Computed values

crystal; system; theory; remark; result
HfO₂(-111) (monoclinic, hydroxylated, 2.3 terminal OH nm⁻² + 2.3 bridging OH nm⁻²); "surface O atom (bonded to 2 Hf, and to Ru of the adsorbate; 0.7 Å below the adsorbate-free surface's top heavy atom) beside the adsorbed product of the step O-H* + Ru(EtCp)(dmpd) → O-Ru(EtCp)* + Hdmpd (dmpd = 2,4-dimethylpentadienyl), adsorbed at an areal density of 0.76/nm²"; PBEsol ΔSCF on r2SCAN+rVV10 geometries; "its lab check passed, but had no case like this; the product may have lower forms"; "O 1s BE (vs. E_vac of the adsorbate-free surface, one-point calibration to experiment) 534.65 eV; ΔBE(O 1s) vs. the substrate peak -0.69 eV"
SiO₂ (amorphous, dried, strained and exposed Si, free OH: 1.4/nm²); "surface O atom (bonded to Si, and to W of the adsorbate; 0.8 Å below the adsorbate-free surface's top heavy atom) beside reacted WF6 (split into F5W (on O) and F (on Si)), adsorbed at an areal density of 0.69/nm²"; r2SCAN ΔSCF on r2SCAN+rVV10 geometries; "its lab check passed, but had no case like this; one small patch, and a learned potential made the glass; the surface is metastable, as it has a lower form; other products may be lower"; "O 1s BE (vs. E_vac of the adsorbate-free surface, one-point calibration to experiment) 538.56 eV; ΔBE(O 1s) vs. the substrate peak 0.39 eV; O 1s initial-state shift vs. the substrate line 1.18 eV; core-hole screening contribution to the O 1s BE shift relative to the substrate signal -0.79 eV"